{"compound": "Zr3SOSe3Te", "space_group": "Cm, no. 8", "method": "rev-vdW-DF2", "remark": "doubtful: the cell and its end members may not have kept one structure", "mixing enthalpy with respect to Cm Zr3S2Se3Te and Cm Zr3O2Se3Te [meV atom⁻¹]": -1.749}